PBEsol gives tetragonal BaPbZr2O6 in I-42m a lowest Γ-point phonon frequency excluding acoustic modes (imaginary reported as negative) of -75.61 1/cm.

PBEsol gives wurtzite BP a ρ of 3.004 g/cc, a mean nearest-neighbour (NN) spacing of 1.952 angstrom, a unit-cell edge length a of 3.180 angstrom, a c-axis length of 5.275 angstrom and a mean P-site bond distance (CN = 4) of 1.958 angstrom. Measurements on BP (cubic, F-43m) find a density of 2.97 g/cm³.